First-principles data

An N atom (in C9H17N2Zr; bonded to 2 C and Zr, and to Ti of the surface) of reacted ZrCp(NMe2)3 (split into C9H17N2Zr (on Si and Ti) and C2H6N (on Ti)) on bare (001) surface of C54-TiSi₂ (surface concentration Γ = 0.64 nm⁻²) was studied in r²SCAN ΔSCF on r²SCAN+rVV10 geometries (remark: not checked against measurements; the thin slab distorts; the surface is metastable, as it has a lower form; other products may be lower), where its core-level N 1s binding-energy shift (relative to N bonded to 2 C and Zr in gaseous ZrCp(NMe2)3, a mean over 3 such atoms, after adding the adsorbate-free surface's work function) equals -0.65 eV, its initial-state part of the N 1s shift (relative to N bonded to 2 C and Zr in gaseous ZrCp(NMe2)3, a mean over 3 such atoms, after adding the adsorbate-free surface's work function) equals 1.31 eV and its final-state (screening) part of the N 1s shift (relative to N bonded to 2 C and Zr in gaseous ZrCp(NMe2)3, a mean over 3 such atoms, after adding the adsorbate-free surface's work function) equals -1.96 eV.
a V_N carrying 2 extra H atoms near the Al₂SiO₅/GaN(0001) heterointerface (d = 1.5 Å into GaN, interface 1: Ga-polar GaN(0001)/Al₂SiO₅) was studied in HSE06 (remark: one site in one model; a metastable level; includes a wider rearrangement of the stack; its depth differs with its charge; this method missed its lab check), where its transition level above valence band of GaN (+2/+1) equals 1.11 eV.
Within HSE06, a vacancy–F defect pair (V_Ge–Fᵢ) in diamond-cubic germanium (at the measured lattice, charge -1, spin 1, about Cs symmetry, nucleus: Ge with 4 Ge at 2.45 to 2.53 Å, 4.39 Å from the atom with the most spin, mean of 2 alike) (remark: the ground state is unsure; probably depends on the cell's size) is found to have a net spin on the atom (in its Voronoi cell) of 0.057 electrons, a net s spin on the atom (in its PAW sphere) of 0.009 electrons, a net p spin on the atom (in its PAW sphere) of 0.021 electrons and a net d spin on the atom (in its PAW sphere) of 0.001 electrons.
the reaction Cu(P(CH3)3)Cp(g) + 5/18 Al(C2H5)3(g) → Cu(s) + 5/18 Al(C2H5)2Cp(g) + 5/6 CpH(g) + P(CH3)3(g) was studied in r²SCAN+rVV10//rev-vdW-DF2 (remark: this method missed its lab check, putting depositions too far uphill), where its electronic reaction energy equals -0.11 eV, its reaction free energy with each gas at 1 bar (200 °C) equals -0.65 eV, its reaction free energy with each gas at 1 bar (300 °C) equals -0.74 eV and its reaction free energy with each gas at 1 bar (400 °C) equals -0.84 eV.
W on C's site in 4H-SiC [P63mc] (4H polytype, hexagonal (h) C site, charge +3, 1 unpaired electron, W relaxed off the site, like an interstitial beside a vacancy, no free-carrier scattering, 1e20 defects/cm³, averaged over directions) was studied in PBEsol (partly with r²SCAN force constants) + T-matrix and Boltzmann transport (remark: the same calculation in r2SCAN missed its lab check on dopants that give free carriers; the defect's scattering is probably a little low; leaves out scattering by the defect's spin or reorientation; from a small supercell, whose images affect the defect strongly), where its lattice thermal conductivity at 300 K (with only the defect's force-constant change) equals 137 W/(m K).
2D SnGeSe₂ (SnS prototype), top Ge+Se, bottom Sn+Se (polar initial guess, then relaxed) was studied in PBEsol with spin-orbit coupling (remark: not checked against measurements), where its valence band maximum relative to the vacuum above (at 0.80 of the way from Γ to X) equals -4.557 eV and its conduction band minimum relative to the vacuum above (at 0.85 of the way from Γ to Y) equals -3.784 eV.
Within LAK on r²SCAN geometries, an O atom (bonded to 2 Ga at 1.84 to 1.87 Å) in amorphous In-Ga-Zn oxide (In:Ga:Zn = 2:3:1) (defect-free, quenched sample 5) (remark: such values missed their lab check; a learned potential made the glass) is found to have a quadrupole coupling C_Q of ¹⁷O of 4.94 MHz.
Within r²SCAN, an In atom (bonded to 6 O; 3.56 Å from the defect) at interstitial H (charge -1; as a hydroxyl; nearest metals Ga at 2.3 Å, Ga at 2.5 Å, In at 2.5 Å, In at 3.2 Å and In at 3.2 Å) in amorphous In-Ga oxide (In:Ga = 1:1) (remark: not checked against measurements; a learned potential made the glass; metals trap two of the electrons, and in HSE06 such forms are almost never as stable as charge +1; includes a lasting rearrangement of the glass; without the cell's charged background, about 0.2 eV higher per unit of positive charge; with the core hole its sign may differ) is found to have an initial-state In 1s binding-energy shift (relative to its element's mean in the defect-free film) of -0.02 eV and an initial-state In 1s binding-energy shift (relative to the same atom without the defect) of 0.16 eV.
Within RPBE on r²SCAN geometries, interstitial Li diffusion in hafnium diboride (HfB₂) [P6/mmm, No. 191] (remark: not checked against measurements; may not be converged with the cell's size) is found to have a solution energy at the highest saddle (against bulk Li) of 7.42 eV.
Within rev-vdW-DF2, the reaction CH2CCHNH2* → CH2CCHNH* + H* on Al/Cu-terminated θ-CuAl2(101) is found to have a N-H distance in the transition state (breaking bond) of 1.52 Å, a magnitude of the transition state's imaginary frequency (rigid slab) of 1139 cm-1, a net Bader charge on the adsorbate in the transition state of -1.84 e and a zero-point correction to the forward barrier of -0.23 eV.
the second transition state in the aqueous cleavage of the Si-O bond of SiF3-OSi(OH)3 (a cluster model of SiO2) by acid hydrolysis with H3O⁺ (1 further explicit water, etchant at 1 mol/L, associative path; at this point: 2 H transfers) was studied in B3LYP-D4/C-PCM, where its Si-O distance (bond to the leaving group) equals 1.772 Å and its magnitude of the imaginary frequency equals 528 cm-1.
Within ωB97M-V//ωB97X-D3(BJ), the gas-phase dissociation BCpMe2⁺ → BCpMe + CH3⁺ (remark: not checked against measurements) is found to have a dissociation energy at 0 K of 5.83 eV.
Within transition-state theory on rev-vdW-DF2//r²SCAN+rVV10, the etch step (*N)2(*NH)Si(SH) + HF(g) + H2O(g) → (*N)2SiF(SH) + *NH2 + H2O(g) (HF breaking the Si-N back bond (to *NH), with H2O as the proton's relay) on β-phase Si₃N₄ (0001) surface functionalized with NH₂ at 6.0 groups/nm² and NH at 6.0 groups/nm² (1.50 nm² surface cell) (remark: r2SCAN+rVV10 missed its lab check on barriers; a higher saddle may lie on the way; a proton is already shared or passed in the adsorbed state; the path runs on past a lower adduct; the products lie above the transition state) is found to have a log10 of the rate constant of crossing the barrier in s⁻¹ (from the adsorbed state, 25 °C) of -25.8, a log10 of the rate constant of crossing the barrier in s⁻¹ (from the adsorbed state, 250 °C) of -9.3 and a log10 of the rate constant of crossing the barrier in s⁻¹ (from the adsorbed state, 600 °C) of -0.6.
An O atom (bonded to 4 Zn at 1.89 to 2.05 Å) in amorphous InGaZnO_x (In/Ga/Zn molar ratio 1/3/6) (quenched sample no. 7, free of defects) was studied in LAK on r²SCAN geometries (remark: such values missed their lab check; a learned potential made the glass), where its quadrupole coupling C_Q of ¹⁷O equals -1.91 MHz.
Within r²SCAN, an O atom (bonded to 1 Ga and 2 Zn; 3.54 Å from the defect) at interstitial H (charge -1; as H on metal; nearest metals Zn at 1.7 Å, Zn at 1.8 Å, Ga at 3.0 Å, Ga at 3.1 Å and Ga at 3.1 Å) in amorphous gallium-zinc oxide (1:1 Ga:Zn) (remark: such values missed their lab check; a learned potential made the glass; usually not the lowest form at this charge) is found to have a quadrupole coupling C_Q of ¹⁷O of 5.60 MHz and a field-gradient asymmetry η of 0.74.
Within r²SCAN+rVV10//rev-vdW-DF2, the decomposition of Si₃H₈* to SiH₃SiHSiH₃* + H* over silicon-terminated tetragonal WSi₂(112) with preadsorbed tungsten (18.5 atoms/nm²) (surface cell area 1.24 nm²) (remark: the same calculation in rev-vdW-DF2 missed its lab check on clean surfaces' barriers; the layer is metastable; only an estimate, as no saddle converged; a reactant or product has no intact minimum; the top lies below the separated reactants or products) is found to have an energy of the transition state relative to the gas-phase reactant of -7.80 eV and an energy of the transition state less that on the clean surface, both relative to the gas of -7.60 eV.
Ga_As near the interface of pseudomorphic In₀.₅Ga₀.₅As on InP(001) (in the In₀.₅Ga₀.₅As, 3.8 Å away from interface 1, site bonded to 2 gallium and 2 indium atoms) was studied in TASK (remark: one site in one model; shallow levels aren't counted), where its stable charge with the Fermi level at the VBM of In0.5Ga0.5As equals 0.00 e and its stable charge with the Fermi level at the CBM of In0.5Ga0.5As equals -2 e.
Within r²SCAN + one-dimensional multiphonon theory with HSE06 coupling, substitutional As on the Al site in alpha-aluminum oxide (net magnetization 0 μB (q = 0), 1 μB (q = -1)) (remark: depends on where the coupling is taken; such values missed their lab check badly, and real capture can be far faster) is found to have a direct multiphonon capture cross-section at 300 K (electron capture at charge 0) of 3.8e-15 cm².
Within optB88-vdW on rev-vdW-DF2 geometries, an ordered monolayer of the alkyne C8H6 (R-C≡CH → RCC* + ½ H2, R = phenyl) on clean platinum (111) surface (coverage 5 molecules nm⁻², 2 per surface cell) (remark: this kind of calculation missed its lab check; such changes were mostly too negative; noisy by about 0.05 eV; includes a rearrangement of the surface) is found to have a change in work function on coating of -2.50 eV.
Ti on La's site in hexagonal La2O3 [P-3m1] (net spin 1 μB at charge +2 and 0 μB at charge +1) was studied in HSE06 (remark: such values missed their lab check), where its effective phonon energy (charge +2, along the +2/+1 configuration coordinate) equals 22 meV, its relaxation energy (charge +1, from the geometry of charge +2) equals 1.15 eV, its Huang Rhys factor (charge +1, from the geometry of charge +2) equals 39, its effective phonon energy (charge +1, along the +2/+1 configuration coordinate) equals 25 meV and its emission width at 0 K (electron capture at charge +2) equals 0.47 eV.
Within RPBE//rev-vdW-DF2, SiHCl₃* scission to SiHCl₂* + Cl* on Si-terminated IrSi (011) (axis convention b < a < c) precovered by 7.6 Si nm⁻² (surface cell area 1.57 nm²) (remark: the surface itself rearranges; a pose with a barely broken bond is lower; an adsorbed state may be short-lived; the saddle is mainly another motion than the bond's breaking) is found to have a reverse activation barrier from the separately adsorbed products of 1.37 eV.
Within HSE06 on r²SCAN geometries, an O atom (bonded to 3 Ga; 2.39 Å from the defect) at an O vacancy holding two H (charge 0; as two H on metals; the missing O was bonded to 3 Ga; nearest metals Ga at 1.7 Å, Ga at 1.9 Å, Ga at 2.1 Å, Zn at 2.9 Å and Ga at 3.0 Å) in amorphous gallium-zinc oxide (5:1 Ga:Zn) (remark: such values missed their lab check; a learned potential made the glass) is found to have a quadrupole coupling C_Q of ¹⁷O of 4.77 MHz.
Within optB88-vdW//rev-vdW-DF2, the conversion of surface-bound Me-amd and HCOOH into surface-bound HMe-amd and HCOO on cobalt (0001) (HMe-amd: N,N'-dimethylacetamidine, Me-amd: N,N'-dimethylacetamidinate) (remark: not checked against measurements) is found to have a reaction energy (each species adsorbed separately) of -0.44 eV.
Within PBEsol on HSE06 geometries, a Li–N defect pair (Li_Ga–N_O) in monoclinic gallium(III) oxide (charge +2, spin 1/2, on the Ga site with 4 O at a mean 1.84 Å and the O site with 3 Ga at a mean 1.87 Å, about C1 symmetry, nucleus: O with 4 Ga at 1.88 to 2.10 Å, 3.63 Å from the atom with the most spin) is found to have an isotropic ¹⁷O hyperfine coupling a of -9.80 MHz, an axial ¹⁷O hyperfine coupling b (A∥ = a + 2b) of -1.47 MHz, a quadrupole coupling eQVzz/h of ¹⁷O of -2.45 MHz and a net spin on the atom (in its Voronoi cell) of 0.009 electrons.
An In atom (neighbours O at 2.09, 2.11, 2.16 and 2.25 Å; H at 1.77 Å; nearest metal In at 3.21 Å; 1.77 Å from the defect) at interstitial H (charge -1; as H on metal; nearest metals In at 1.8 Å, Zn at 2.0 Å, In at 2.6 Å, Ga at 3.0 Å and Ga at 3.2 Å) in amorphous InGaZnO_x (In/Ga/Zn molar ratio 4/1/1) was studied in r²SCAN ΔSCF (remark: not checked against measurements; a learned potential made the glass; usually not the lowest form at this charge; without the cell's charged background, about 0.2 eV higher per unit of positive charge), where its core-level In 3d binding-energy shift (relative to its element's mean in the defect-free film) equals 0.21 eV.
Within HSE06, a C–Mg defect pair (C_B–Mg_B) in h-boron nitride (at the measured lattice, charge -1, spin 1/2, about C1 symmetry, nucleus: B with 3 N at 1.38 to 1.51 Å, 2.59 Å from the atom with the most spin) (remark: this charge is never the stable one; in a test radical the isotropic part was over 25% off the all-electron value) is found to have an isotropic ¹¹B hyperfine coupling a of 2.90 MHz and an axial ¹¹B hyperfine coupling b (A∥ = a + 2b) of 1.97 MHz.
Within optB88-vdW//rev-vdW-DF2, the reaction Ru(chd)(CO)3* → Ru(CO)3* + chd* on Al-terminated RuAl(100) precovered with 4.3 C2H5 per nm² (1.61 nm² cell, chd: 1,3-cyclohexadiene) (remark: the same calculation in rev-vdW-DF2 missed its lab check on clean surfaces' barriers; the clean surface's value is doubtful; it binds differently on the clean surface) is found to have an energy of the transition state less that on the clean surface, both relative to the gas of 0.50 eV.
gaseous Zn(EtCp) (name: (ethylcyclopentadienyl)zinc) was studied in binary-encounter-Bethe (BEB) theory on G0W0 levels//ωB97X-D3(BJ) (remark: not checked against measurements), where its total electron-impact ionization cross section at 8 eV equals 0.0549 Å², its total electron-impact ionization cross section at 10 eV equals 0.999 Å², its total electron-impact ionization cross section at 12 eV equals 2.02 Å², its total electron-impact ionization cross section at 15 eV equals 4.24 Å², its total electron-impact ionization cross section at 20 eV equals 8.54 Å² and its total electron-impact ionization cross section at 30 eV equals 14.8 Å².
Within RPBE on r²SCAN geometries, dissolved Zn in Nb4N3 [I4/mmm] (rich limits set by the pure elements or spontaneous vacancies, ignoring other compounds) (remark: the same calculation in r2SCAN missed its lab check) is found to have an equilibrium activation energy of diffusion by Nb vacancies, from its most stable site (Nb-rich) of 4.51 eV and an equilibrium activation energy of diffusion by Nb vacancies, from its most stable site (N-rich) of 3.14 eV.
An O atom (bonded to 2 In and 1 Ga; 3.50 Å from the defect) at an O vacancy holding one H (charge +1; as H on metal; the missing O was bonded to 1 In, 1 Ga and 2 Zn; nearest metals Ga at 1.8 Å, Zn at 2.2 Å, In at 2.5 Å, Zn at 2.9 Å and Ga at 3.2 Å) in amorphous InGaZnO_x (In/Ga/Zn molar ratio 1/1/2) was studied in HSE06 on r²SCAN geometries (remark: such values missed their lab check; a learned potential made the glass), where its quadrupole coupling C_Q of ¹⁷O equals 3.80 MHz.
Li on Al's site next to Y on Al's site in wurtzite AlN [P63mc] (charge -1, spin 1/2, about Cs symmetry, nucleus: N with 4 Al at 1.89 to 1.91 Å, 2.95 Å from the atom with the most spin, mean of 2 alike) was studied in HSE06, where its isotropic ¹⁴N hyperfine coupling a equals 2.89 MHz, its axial ¹⁴N hyperfine coupling b (A∥ = a + 2b) equals 1.73 MHz, its quadrupole coupling eQVzz/h of ¹⁴N equals -0.16 MHz, its field-gradient asymmetry η equals 0.46, its net spin on the atom (in its Voronoi cell) equals 0.029 electrons and its net s spin on the atom (in its PAW sphere) equals 0.001 electrons.
Within PW6B95-D3(BJ)//ωB97X-D3(BJ), the product complex of the gas-phase ligand exchange Ir(hfac)(CO)2 + SiH3N(CH3)2 → Ir(N(CH3)2)(CO)2 + SiH3OC(CF3)(CHC(CF3)(O)) (singlet; hfac: hexafluoroacetylacetonate) (remark: not checked against measurements) is found to have an enthalpy at 298 K relative to the separated reactants of -30.1 kJ/mol.